SevenNet-l3i5+D3(BJ) (machine-learned potential) run on InSbS₃ in No. 36 (remark: without LO-TO splitting) finished: ω_max(Γ) = 311 1/cm
PET-MAD-S 1.6 (machine-learned potential) run on Li₂BaAsP in No. 107 (remark: without LO-TO splitting) finished: ω_max(Γ) = 390 1/cm
DFT-PBEsol run on MgIn₂ in No. 139, +3% strain applied along the [110] axis (remark: without LO-TO splitting) finished: ω_max(Γ) = 183 1/cm
PET-OMAD-S (machine-learned potential) run on Cs2ScI5 in P4/mmm (remark: without LO-TO splitting) finished: ω_max(Γ) = 203 1/cm
MACE-MPA-0 (machine-learned potential) run on Ba₂TlPCl₂ in No. 187, -1.5% strain applied along the [11̄00] axis (remark: without LO-TO splitting) finished: ω_max(Γ) = 237 1/cm
PET-OMat-S (machine-learned potential) run on YFeGa₅ in No. 123 (remark: without LO-TO splitting) finished: ω_max(Γ) = 261 1/cm
MACE-MPA-0 (machine-learned potential) run on Ba₂SnO₄ (dibarium stannate) in No. 70 (remark: without LO-TO splitting) finished: ω_max(Γ) = 599 1/cm
DFT (LDA) run on TiGaBr₆ in No. 148 (remark: without LO-TO splitting) finished: ω_max(Γ) = 237 1/cm
hybrid DFT (HSE06) run on ScHf2As in Cmcm (remark: without LO-TO splitting) finished: ω_max(Γ) = 235 1/cm
MACE-MPA-0 (machine-learned potential) run on Y₃Lu₃Ta₂O₁₄ in No. 5 (remark: without LO-TO splitting) finished: ω_max(Γ) = 871 1/cm
DFT (LDA) run on NiAl₂ in No. 225, lattice parameters set to NiSi₂ values (remark: without LO-TO splitting) finished: ω_max(Γ) = 383 1/cm
DFT-PBEsol run on Ta₅WNb₆ in No. 71 (remark: without LO-TO splitting) finished: ω_max(Γ) = 208 1/cm